monoclinic zirconium(IV) oxide, nearest-neighbor Ge(Zr)–Cl(O) pair, charge 0, spin 1/2, on the O site with 3 Zr at a mean 2.09 Å, about C1 symmetry, nucleus: Zr with 6 O at 2.05 to 2.24 Å and 1 Cl at 2.44 Å, 4.57 Å from the atom with the most spin by DFT-HSE06 (remark: this charge is never the stable one; the isotropic part is numerically unsure by about 3 MHz; the isotropic part lacks core polarization) => a_iso(⁹¹Zr) -9.94 MHz
amorphous In-Ga-Zn oxide (In:Ga:Zn = 2:1:3), In atom (bonded to 6 O; 3.81 Å from the defect) at interstitial H (charge -1; as H on metal; nearest metals In at 1.8 Å, Zn at 2.4 Å, Zn at 2.5 Å, In at 2.8 Å and Zn at 3.0 Å) by DFT-r2SCAN (remark: such values missed their lab check, which had only other elements; a learned potential made the glass; usually not the lowest form at this charge) => ¹¹⁵In quadrupole coupling C_Q (eQV_zz/h) -156 MHz, asymmetry parameter of the nuclear quadrupole interaction 0.39
OH-terminated amorphous InGaZnO4 (6.9 OH nm⁻²), band of the O-H stretch of OH bonded to Ga and In (one mode per cell) at the reacting site before the step O-H* + Si2Cl6 → O-Si(SiCl3)Cl2* + HCl (SiCl3 = trichlorosilyl), 1.2 nm² supercell by rev-vdW-DF2 (remark: one small patch, and a learned potential made the glass) => average length of the bonds undergoing the stretching vibration 0.975 angstrom
diantimony tritelluride (Sb2Te3), primary knock-on antimony atom, tetradymite structure, primary knock-on atom coordinated by 6 Te, 140-atom simulation cell at 0 K with the r2SCAN+rVV10 lattice, recoil roughly parallel to one bond, toward the neighbour (about 3° off), 3° from the nearest bond direction, 54° from [0001], straight-line path passing 0.1 Å from the Te atom 3.0 Å ahead, single 14.3 eV recoil event by RPBE on r2SCAN geometries (remark: not checked against measurements) => trajectory's peak potential energy above that of the defect-free crystal 9.87 eV
cubic yttrium sesquioxide, nearest-neighbor N(O)–N(O) pair, charge -1, spin 1/2, about C2 symmetry, nucleus: N with 4 Y at 2.25 to 2.35 Å, part of the defect and with the most spin, mean of 2 alike by PBEsol on HSE06 geometries (remark: this charge is never the stable one) => a_iso(¹⁴N) 13.7 MHz, ¹⁴N dipolar HFCC A_dip (A∥ = A_iso + 2A_dip) 19.0 MHz, ¹⁴N NQCC 3.27 MHz, ∫(ρ↑ − ρ↓) dV over the atom's Voronoi cell 0.437 electrons
Nb4N3 (I4/mmm), Ga on N's site, the lowest of the inequivalent sites, rich limits set by the pure elements or spontaneous vacancies, ignoring other compounds by PBEsol on r2SCAN geometries (remark: not checked against measurements) => heat of solution of bulk gallium at the Nb-rich limit 3.78 eV, heat of solution of bulk gallium at the N-rich limit 6.49 eV
SiHCl2 on C6H6-precovered (1.8 nm⁻²) Si-terminated tetragonal MoSi2(112), 1.65 nm² surface supercell by RPBE//rev-vdW-DF2 (remark: the same calculation in rev-vdW-DF2 missed its lab check on clean surfaces) => formation energy (gas-phase references: HCl, SiH4, H2) -1.60 eV
silicon (100)-(2×1) surface whose dimers each carry one NH2 and one H, with NH2 always on the same side of the row, etch step (*Si)2(*SiH)Si(NH2) + HBr(g) → (*Si)2(*SiH)SiBr + NH3(g) (HBr replacing NH2), 1.18 nm² supercell by transition-state theory on RPBE//r2SCAN+rVV10 (remark: r2SCAN+rVV10 missed its lab check on barriers; a higher saddle may lie on the way; a lower path may exist; the saddle covers only a later part of the step) => log10 of the rate constant in s⁻¹ for reaction from the adsorbed state at 25 °C 4.5, log10 of the rate constant in s⁻¹ for reaction from the adsorbed state at 250 °C 8.4, log10 of the rate constant in s⁻¹ for reaction from the adsorbed state at 600 °C 10.6
individual Ag adatom on W(110) at +1.5% (tensile) in-plane biaxial strain by DFT-PBEsol (remark: not checked against measurements) => adatom migration barrier for hopping in the most favorable direction 0.227 eV
amorphous Ga-Zn-O with Ga:Zn = 5:1, H atom (neighbours Ga at 1.62 Å (which has 3 O), Zn at 1.79 Å (3 O); nearest O at 2.58 and 2.61 Å) at an O vacancy with one H 2.2 Å away (charge 0; as H on metal; the missing O was bonded to 2 Ga and 1 Zn; the metals nearest to the vacant site are Ga at 1.8 Å, Ga at 2.0 Å, Zn at 2.4 Å, Ga at 3.1 Å and Ga at 3.1 Å) by HSE06 on r2SCAN geometries (remark: a learned potential made the glass; this form is never the stable one in HSE06) => atomic s spin population ρ_s in the PAW sphere 0.001 electrons
ZrO2:(Ba,Ta) in the polar Pca2₁ phase, on 6.25% and 12.5% of cation sites respectively, no applied stress, one quasirandom Zr26Ta4Ba2O64 supercell, single-domain homogeneous reversal, Pbcm-mediated, O crossing from one side of the cation planes to the other by DFT-PBEsol (remark: not checked against measurements) => ΔE_sw (switching barrier) 83.0 meV per formula unit, reaction energy of polarization switching, E_final − E_initial, without dopant rearrangement 2.3 meV per formula unit, P_s along c (ΔP/2) 64.1 μC cm⁻²
diamond-cubic germanium, nearest-neighbor V(Ge)–N(Ge) pair, most stable geometry for each charge state by DD-r2SCAN (remark: the spin is unsure) => trace of the relaxation volume tensor for q = -1, E_F at the VBM -32.9 Å^3, relaxation volume for q = -1, E_F at the CBM -40.7 Å^3, linear strain dependence of the formation energy under in-plane biaxial tension on (001), defect charge -1, Fermi level pinned at the valence band edge 197 meV/%, strain derivative of the defect formation energy for uniaxial stress along [110] (tensile strain positive), charge state -1, E_F at the VBM, minimum over defect orientations 30 meV/%, upper limit over orientations of the formation energy vs. tensile strain slope, uniaxial stress along [110], charge -1, Fermi energy at the valence band edge 163 meV/%
the reaction N2H4* → 2 NH2* on Ir(211) precovered with 9.1 NH per nm², 1.09 nm² cell by r2SCAN+rVV10//rev-vdW-DF2 (remark: the same calculation in rev-vdW-DF2 missed its lab check on clean surfaces' barriers; the barrier may be too high, as the path starts above the reactants' lowest state; the saddle has no imaginary mode on a rigid slab; the layer rearranges into a higher form than its reference, and a lower one may exist; the barrier may be too low, as DFT didn't follow the whole path) => E_TS − E_IS, with the adsorbed reactant as initial state 1.15 eV, change in transition-state energy from the clean surface, with both energies relative to the gas 1.71 eV
alpha-Al2O3 (R-3c), Hf on Al's site next to Hf on Al's site, charge 0, spin 1, about Ci symmetry, nucleus: Al with 6 O at 1.84 to 1.99 Å, 3.27 Å from the atom with the most spin, mean of 2 alike by DD-PBE0 on HSE06 geometries (remark: the ground state is unsure; the isotropic part lacks core polarization) => ²⁷Al isotropic hyperfine coupling constant 12.3 MHz, axial part b of the aluminum-27 hyperfine interaction (A∥ = A_iso + 2b) 0.48 MHz
elemental tantalum (Ta) (#229), Ag randomly substituted for Ta, defect-to-lattice-site ratio 3.0:100 by DFT-PBEsol => crystallographic density D_x 17.0 g/cm^3, volume dilatation referred to a perfect lattice of as many sites (uncertain by no less than 0.5 percentage points) -0.2 %
unsupported (001) nanosheet of 10 cation layers taken from the Pbcn polymorph of GeO2 (isostructural with α-PbO2), clean slab, indexed to a 4.3 × 5.3 × 4.8 Å bulk cell by r2SCAN+rVV10 (remark: not checked against measurements; the k-mesh can miss a band edge) => bulk-referenced electron affinity (average of the two surfaces) 6.31 eV